Compound; Space group; Case; Method; Remark; Result
RuIr; I41/amd; -; GGA-PBEsol; -; density of states within about 0.4 eV of the Fermi level 0.931 states/eV per atom
CrZrB; P4/nmm, No. 129; -; HSE03; -; density of states within about 0.4 eV of the Fermi level 0.527 states/eV per atom
BaIrNiAs2; I-4m2; neutral Ni vacancy, 25-atom cell; r²SCAN+rVV10; -; density of states within about 0.4 eV of the Fermi level 0.742 states/eV per atom
Ni4PtFe3; I4/mmm, No. 139; -; optB86b-vdW; -; "density of states within about 0.4 eV of the Fermi level 0.897 states/eV per atom; spin polarisation near the Fermi level -57.97 %; largest spin moment on one atom 2.801 μB"
gamma titanium aluminide; -; As incorporated on the Al sublattice (As_Al), 12.5% As substitution; WC; -; density of states within about 0.4 eV of the Fermi level 0.776 states/eV per atom
Mg3Y3PtGa2; P31m; neutral Y-on-Mg antisite, 27-atom cell; r²SCAN+SOC; -; density of states within about 0.4 eV of the Fermi level 0.595 states/eV per atom
Ru3WSi2; P4/mmm, No. 123; Ge incorporated on the Si sublattice (Ge_Si), 5.56% Ge substitution; r²SCAN+SOC; doubtful; density of states within about 0.4 eV of the Fermi level 0.391 states/eV per atom
Pt2IrS6; C2/m, No. 12; neutral Pt monovacancy (V_Pt), cell size N_atoms = 27; r²SCAN+D3(BJ); -; density of states within about 0.4 eV of the Fermi level 0.383 states/eV per atom
La3Te2S; P-3m1, No. 164; -; vdW-DF-C09; -; density of states within about 0.4 eV of the Fermi level 0.648 states/eV per atom
NiHf6Se2; P31m, No. 157; neutral Ni self-interstitial (Ni_i), cell size N_atoms = 27; r²SCAN+rVV10; -; density of states within about 0.4 eV of the Fermi level 0.599 states/eV per atom
ZnHf2; I4/mmm, No. 139; Ti incorporated on the Hf sublattice (Ti_Hf), 1 in every 18 substituted; GGA-PBEsol; -; density of states within about 0.4 eV of the Fermi level 0.756 states/eV per atom
In3MoZr4; P4/mmm, No. 123; neutral Zr monovacancy (V_Zr) (12-fold site), cell size N_atoms = 32; r²SCAN; -; density of states within about 0.4 eV of the Fermi level 0.547 states/eV per atom
Ta2LaBa3O9; P-3m1, No. 164; Ti incorporated on the Ta sublattice (Ti_Ta), 1 in every 6 substituted; r²SCAN+rVV10; -; density of states within about 0.4 eV of the Fermi level 0.210 states/eV per atom
Cu7Pt5; C2/m, No. 12; -; GGA-PBEsol; -; "density of states within about 0.4 eV of the Fermi level 0.688 states/eV per atom; shear modulus (Hill average) 64.13 GPa; Young's modulus (Hill average) 174.9 GPa; Poisson's ratio (Hill average) 0.364; longitudinal speed of sound in a polycrystal 4.459 km/s; transverse speed of sound in a polycrystal 2.063 km/s"
Pt3Mo8W; P2/m, No. 10; neutral antisite Pt on the Mo sublattice (Pt_Mo) (site 5 of 5), cell size N_atoms = 24; vdW-DF-cx; -; density of states within about 0.4 eV of the Fermi level 0.796 states/eV per atom
AlZnPdRh; P4mm, No. 99; Ag incorporated on the Rh sublattice (Ag_Rh), 1 in every 8 substituted; HSEsol; -; density of states within about 0.4 eV of the Fermi level 0.262 states/eV per atom
CuCo6; C2/m, No. 12; -; GGA-PBEsol; -; "density of states within about 0.4 eV of the Fermi level 1.044 states/eV per atom; spin polarisation near the Fermi level -63.43 %; largest spin moment on one atom 1.656 μB"
Al3Cu2Sr; Cmcm, No. 63; neutral Cu self-interstitial (Cu_i), cell size N_atoms = 24; optPBE-vdW; -; density of states within about 0.4 eV of the Fermi level 0.241 states/eV per atom
CuYSi; P6_3/mmc, No. 194; neutral Cu monovacancy (V_Cu), cell size N_atoms = 24; r²SCAN; -; density of states within about 0.4 eV of the Fermi level 0.380 states/eV per atom
ZnTi3N; Cmcm, No. 63; -; r²SCAN+rVV10; -; density of states within about 0.4 eV of the Fermi level 0.648 states/eV per atom
Ru2CoNb3Si3; Amm2, No. 38; -; HSE; -; density of states within about 0.4 eV of the Fermi level 0.417 states/eV per atom
Ni5Al; P-62m; Sn substituting for Al, 1 in 6; OFR2; -; "density of states within about 0.4 eV of the Fermi level 1.354 states/eV per atom; spin polarisation near the Fermi level -23.38 %; net spin moment of the cell 6.03 μB; largest spin moment on one atom 0.255 μB"
Ti3CAsN; P-3m1; neutral N-on-As antisite, 48-atom cell; r²SCAN+SOC; -; density of states within about 0.4 eV of the Fermi level 0.381 states/eV per atom
W3NbTa2; Cmmm, No. 65; -; LDA; -; density of states within about 0.4 eV of the Fermi level 0.711 states/eV per atom